Simulation summary

[r2SCAN+rVV10] (111)-oriented rock-salt MgO/ZnO superlattice, 2 and 2 cation planes in turn, stress-free (remark: not checked against measurements): energy relative to 0.5 rock-salt MgO + 0.5 wurtzite ZnO = 75.1 meV per formula unit